Simulation summary

Sc3Ir2Ag (P4/mmm) by DFT-r2SCAN (remark: metallic, and in good metals electrons carry most of the heat) -> ratio of bulk to shear moduli (K/G) 2.21, longitudinal sound velocity 4.61 km s⁻¹, S-wave velocity V<sub>S</sub> 2.45 km s⁻¹, mean sound velocity v<sub>m</sub> 2.74 km s⁻¹, Debye characteristic temperature 313 K, minimum lattice thermal conductivity κ<sub>min</sub> 0.78 W/mK
ScNb<sub>3</sub>In<sub>2</sub>C<sub>2</sub> (P3m1) by DFT-r2SCAN (remark: metallic, and in good metals electrons carry most of the heat) -> ratio of bulk to shear moduli (K/G) 1.48, longitudinal sound velocity 6.17 km s⁻¹, S-wave velocity V<sub>S</sub> 3.68 km s⁻¹, mean sound velocity v<sub>m</sub> 4.07 km s⁻¹, Debye characteristic temperature 479 K, minimum lattice thermal conductivity κ<sub>min</sub> 1.2 W/mK
AuN₂Te (#2) by r²SCAN+rVV10 -> ratio of bulk to shear moduli (K/G) 2.35, longitudinal sound velocity 1.73 km s⁻¹, S-wave velocity V<sub>S</sub> 0.90 km s⁻¹, mean sound velocity v<sub>m</sub> 1.01 km s⁻¹, Debye characteristic temperature 102 K, minimum lattice thermal conductivity κ<sub>min</sub> 0.23 W/mK
BiMnVO<sub>5</sub> (P-1) by r²SCAN+U -> ratio of bulk to shear moduli (K/G) 1.79, longitudinal sound velocity 4.03 km s⁻¹, S-wave velocity V<sub>S</sub> 2.28 km s⁻¹, mean sound velocity v<sub>m</sub> 2.53 km s⁻¹, Debye characteristic temperature 312 K, minimum lattice thermal conductivity κ<sub>min</sub> 0.82 W/mK
YZnF<sub>5</sub> (C2/c) by DFT-r2SCAN -> ratio of bulk to shear moduli (K/G) 2.78, longitudinal sound velocity 5.95 km s⁻¹, S-wave velocity V<sub>S</sub> 2.93 km s⁻¹, mean sound velocity v<sub>m</sub> 3.29 km s⁻¹, Debye characteristic temperature 402 K, minimum lattice thermal conductivity κ<sub>min</sub> 1.1 W/mK
Sr<sub>2</sub>Ir<sub>4</sub>InSb<sub>3</sub> (P-4m2) by DFT-r2SCAN (remark: metallic, and in good metals electrons carry most of the heat) -> ratio of bulk to shear moduli (K/G) 2.95, longitudinal sound velocity 4.04 km s⁻¹, S-wave velocity V<sub>S</sub> 1.95 km s⁻¹, mean sound velocity v<sub>m</sub> 2.19 km s⁻¹, Debye characteristic temperature 233 K, minimum lattice thermal conductivity κ<sub>min</sub> 0.56 W/mK
MgNiCo3O8 (R-3m) by r²SCAN+U -> ratio of bulk to shear moduli (K/G) 1.75, longitudinal sound velocity 6.43 km s⁻¹, S-wave velocity V<sub>S</sub> 3.66 km s⁻¹, mean sound velocity v<sub>m</sub> 4.07 km s⁻¹, Debye characteristic temperature 553 K, minimum lattice thermal conductivity κ<sub>min</sub> 1.6 W/mK
Sn<sub>2</sub>GeS<sub>4</sub> (P2<sub>1</sub>/c) by r²SCAN+rVV10 -> ratio of bulk to shear moduli (K/G) 1.64, longitudinal sound velocity 3.07 km s⁻¹, S-wave velocity V<sub>S</sub> 1.78 km s⁻¹, mean sound velocity v<sub>m</sub> 1.97 km s⁻¹, Debye characteristic temperature 201 K, minimum lattice thermal conductivity κ<sub>min</sub> 0.43 W/mK
α-ZnP<sub>2</sub>O<sub>6</sub> (C2/c) by DFT-r2SCAN -> ratio of bulk to shear moduli (K/G) 1.91, longitudinal sound velocity 6.37 km s⁻¹, S-wave velocity V<sub>S</sub> 3.54 km s⁻¹, mean sound velocity v<sub>m</sub> 3.94 km s⁻¹, Debye characteristic temperature 522 K, minimum lattice thermal conductivity κ<sub>min</sub> 1.5 W/mK
LaCo<sub>4</sub>Ge<sub>4</sub> (I4/m) by DFT-r2SCAN (remark: metallic, and in good metals electrons carry most of the heat) -> ratio of bulk to shear moduli (K/G) 2.27, longitudinal sound velocity 4.80 km s⁻¹, S-wave velocity V<sub>S</sub> 2.53 km s⁻¹, mean sound velocity v<sub>m</sub> 2.83 km s⁻¹, Debye characteristic temperature 337 K, minimum lattice thermal conductivity κ<sub>min</sub> 0.88 W/mK
Ba<sub>2</sub>P<sub>7</sub>I (P2<sub>1</sub>/m) by r²SCAN+rVV10 -> ratio of bulk to shear moduli (K/G) 1.74, longitudinal sound velocity 3.88 km s⁻¹, S-wave velocity V<sub>S</sub> 2.21 km s⁻¹, mean sound velocity v<sub>m</sub> 2.46 km s⁻¹, Debye characteristic temperature 245 K, minimum lattice thermal conductivity κ<sub>min</sub> 0.52 W/mK
ScRu2Ga (P4/mmm) by DFT-r2SCAN (remark: metallic, and in good metals electrons carry most of the heat) -> ratio of bulk to shear moduli (K/G) 2.32, longitudinal sound velocity 5.70 km s⁻¹, S-wave velocity V<sub>S</sub> 2.98 km s⁻¹, mean sound velocity v<sub>m</sub> 3.34 km s⁻¹, Debye characteristic temperature 405 K, minimum lattice thermal conductivity κ<sub>min</sub> 1.1 W/mK
MgMnCr2Se6 (R3) by DFT-r2SCAN (remark: metallic, and in good metals electrons carry most of the heat) -> ratio of bulk to shear moduli (K/G) 1.90, longitudinal sound velocity 4.86 km s⁻¹, S-wave velocity V<sub>S</sub> 2.71 km s⁻¹, mean sound velocity v<sub>m</sub> 3.01 km s⁻¹, Debye characteristic temperature 327 K, minimum lattice thermal conductivity κ<sub>min</sub> 0.76 W/mK
SrCa(SO<sub>4</sub>)<sub>2</sub> (P-3m1) by DFT-r2SCAN -> ratio of bulk to shear moduli (K/G) 2.41, longitudinal sound velocity 5.77 km s⁻¹, S-wave velocity V<sub>S</sub> 2.98 km s⁻¹, mean sound velocity v<sub>m</sub> 3.34 km s⁻¹, Debye characteristic temperature 404 K, minimum lattice thermal conductivity κ<sub>min</sub> 1.1 W/mK
Mg<sub>5</sub>CdO<sub>6</sub> (C2/m) by DFT-r2SCAN -> ratio of bulk to shear moduli (K/G) 1.49, longitudinal sound velocity 8.18 km s⁻¹, S-wave velocity V<sub>S</sub> 4.87 km s⁻¹, mean sound velocity v<sub>m</sub> 5.39 km s⁻¹, Debye characteristic temperature 745 K, minimum lattice thermal conductivity κ<sub>min</sub> 2.1 W/mK
Mg7(HAsO4)4(AsO4)2 (P-1) by DFT-r2SCAN -> ratio of bulk to shear moduli (K/G) 1.86, longitudinal sound velocity 6.68 km s⁻¹, S-wave velocity V<sub>S</sub> 3.74 km s⁻¹, mean sound velocity v<sub>m</sub> 4.16 km s⁻¹, Debye characteristic temperature 554 K, minimum lattice thermal conductivity κ<sub>min</sub> 1.6 W/mK
Pd<sub>3</sub>Se<sub>8</sub> (R-3) by DFT-r2SCAN (remark: metallic, and in good metals electrons carry most of the heat) -> ratio of bulk to shear moduli (K/G) 4.84, longitudinal sound velocity 3.44 km s⁻¹, S-wave velocity V<sub>S</sub> 1.38 km s⁻¹, mean sound velocity v<sub>m</sub> 1.57 km s⁻¹, Debye characteristic temperature 168 K, minimum lattice thermal conductivity κ<sub>min</sub> 0.45 W/mK
YTaNbIr<sub>2</sub> (I-4m2) by DFT-r2SCAN (remark: metallic, and in good metals electrons carry most of the heat) -> ratio of bulk to shear moduli (K/G) 2.92, longitudinal sound velocity 4.61 km s⁻¹, S-wave velocity V<sub>S</sub> 2.24 km s⁻¹, mean sound velocity v<sub>m</sub> 2.51 km s⁻¹, Debye characteristic temperature 274 K, minimum lattice thermal conductivity κ<sub>min</sub> 0.68 W/mK
Ca2MgRh4Ge3 (P-4m2) by DFT-r2SCAN (remark: metallic, and in good metals electrons carry most of the heat) -> ratio of bulk to shear moduli (K/G) 2.92, longitudinal sound velocity 5.04 km s⁻¹, S-wave velocity V<sub>S</sub> 2.44 km s⁻¹, mean sound velocity v<sub>m</sub> 2.74 km s⁻¹, Debye characteristic temperature 312 K, minimum lattice thermal conductivity κ<sub>min</sub> 0.80 W/mK
Fe<sub>3</sub>Ir<sub>2</sub>Pt (P4/mmm) by DFT-r2SCAN (remark: metallic, and in good metals electrons carry most of the heat) -> ratio of bulk to shear moduli (K/G) 2.13, longitudinal sound velocity 5.02 km s⁻¹, S-wave velocity V<sub>S</sub> 2.70 km s⁻¹, mean sound velocity v<sub>m</sub> 3.01 km s⁻¹, Debye characteristic temperature 376 K, minimum lattice thermal conductivity κ<sub>min</sub> 1.0 W/mK
La<sub>6</sub>SbAs<sub>2</sub>Te<sub>3</sub> (C2/m) by r²SCAN+rVV10 (remark: metallic, and in good metals electrons carry most of the heat) -> ratio of bulk to shear moduli (K/G) 1.82, longitudinal sound velocity 4.15 km s⁻¹, S-wave velocity V<sub>S</sub> 2.34 km s⁻¹, mean sound velocity v<sub>m</sub> 2.60 km s⁻¹, Debye characteristic temperature 243 K, minimum lattice thermal conductivity κ<sub>min</sub> 0.48 W/mK
C<sub>14</sub>H<sub>13</sub>NO<sub>2</sub> (P-1) by r²SCAN+rVV10 -> ratio of bulk to shear moduli (K/G) 2.54, longitudinal sound velocity 3.53 km s⁻¹, S-wave velocity V<sub>S</sub> 1.79 km s⁻¹, mean sound velocity v<sub>m</sub> 2.01 km s⁻¹, Debye characteristic temperature 285 K, minimum lattice thermal conductivity κ<sub>min</sub> 0.90 W/mK
FeSbSe (P2<sub>1</sub>/c) by DFT-r2SCAN -> ratio of bulk to shear moduli (K/G) 1.25, longitudinal sound velocity 5.54 km s⁻¹, S-wave velocity V<sub>S</sub> 3.44 km s⁻¹, mean sound velocity v<sub>m</sub> 3.80 km s⁻¹, Debye characteristic temperature 431 K, minimum lattice thermal conductivity κ<sub>min</sub> 1.0 W/mK
MnFe(BO<sub>3</sub>)<sub>2</sub> (P-1) by r²SCAN+U -> ratio of bulk to shear moduli (K/G) 1.91, longitudinal sound velocity 8.46 km s⁻¹, S-wave velocity V<sub>S</sub> 4.69 km s⁻¹, mean sound velocity v<sub>m</sub> 5.23 km s⁻¹, Debye characteristic temperature 747 K, minimum lattice thermal conductivity κ<sub>min</sub> 2.3 W/mK
MgCu4P2 (P42/mnm) by DFT-r2SCAN (remark: metallic, and in good metals electrons carry most of the heat) -> ratio of bulk to shear moduli (K/G) 2.50, longitudinal sound velocity 5.48 km s⁻¹, S-wave velocity V<sub>S</sub> 2.80 km s⁻¹, mean sound velocity v<sub>m</sub> 3.13 km s⁻¹, Debye characteristic temperature 391 K, minimum lattice thermal conductivity κ<sub>min</sub> 1.1 W/mK
W2Co5Rh (Amm2) by DFT-r2SCAN (remark: metallic, and in good metals electrons carry most of the heat) -> ratio of bulk to shear moduli (K/G) 1.93, longitudinal sound velocity 5.68 km s⁻¹, S-wave velocity V<sub>S</sub> 3.14 km s⁻¹, mean sound velocity v<sub>m</sub> 3.50 km s⁻¹, Debye characteristic temperature 455 K, minimum lattice thermal conductivity κ<sub>min</sub> 1.3 W/mK
LaYAg<sub>2</sub>Bi<sub>4</sub> (P4mm) by r²SCAN+rVV10 (remark: metallic, and in good metals electrons carry most of the heat) -> ratio of bulk to shear moduli (K/G) 2.31, longitudinal sound velocity 3.21 km s⁻¹, S-wave velocity V<sub>S</sub> 1.68 km s⁻¹, mean sound velocity v<sub>m</sub> 1.88 km s⁻¹, Debye characteristic temperature 187 K, minimum lattice thermal conductivity κ<sub>min</sub> 0.41 W/mK
Sc4Cu2GaAl (R-3m) by DFT-r2SCAN (remark: metallic, and in good metals electrons carry most of the heat) -> ratio of bulk to shear moduli (K/G) 2.00, longitudinal sound velocity 5.67 km s⁻¹, S-wave velocity V<sub>S</sub> 3.10 km s⁻¹, mean sound velocity v<sub>m</sub> 3.46 km s⁻¹, Debye characteristic temperature 392 K, minimum lattice thermal conductivity κ<sub>min</sub> 0.96 W/mK
Mg<sub>2</sub>Rh<sub>3</sub>Sn (Cmmm) by DFT-r2SCAN (remark: metallic, and in good metals electrons carry most of the heat) -> ratio of bulk to shear moduli (K/G) 1.79, longitudinal sound velocity 5.48 km s⁻¹, S-wave velocity V<sub>S</sub> 3.10 km s⁻¹, mean sound velocity v<sub>m</sub> 3.45 km s⁻¹, Debye characteristic temperature 414 K, minimum lattice thermal conductivity κ<sub>min</sub> 1.1 W/mK
NbFeB (P-62m) by DFT-r2SCAN (remark: metallic, and in good metals electrons carry most of the heat) -> ratio of bulk to shear moduli (K/G) 1.41, longitudinal sound velocity 7.65 km s⁻¹, S-wave velocity V<sub>S</sub> 4.62 km s⁻¹, mean sound velocity v<sub>m</sub> 5.11 km s⁻¹, Debye characteristic temperature 681 K, minimum lattice thermal conductivity κ<sub>min</sub> 1.9 W/mK
Sc4Rh2PdZn (R-3m) by DFT-r2SCAN (remark: metallic, and in good metals electrons carry most of the heat) -> ratio of bulk to shear moduli (K/G) 2.74, longitudinal sound velocity 5.23 km s⁻¹, S-wave velocity V<sub>S</sub> 2.59 km s⁻¹, mean sound velocity v<sub>m</sub> 2.91 km s⁻¹, Debye characteristic temperature 335 K, minimum lattice thermal conductivity κ<sub>min</sub> 0.87 W/mK
VO(AsO<sub>4</sub>) (Cc) by DFT-r2SCAN -> ratio of bulk to shear moduli (K/G) 1.42, longitudinal sound velocity 5.11 km s⁻¹, S-wave velocity V<sub>S</sub> 3.08 km s⁻¹, mean sound velocity v<sub>m</sub> 3.40 km s⁻¹, Debye characteristic temperature 437 K, minimum lattice thermal conductivity κ<sub>min</sub> 1.2 W/mK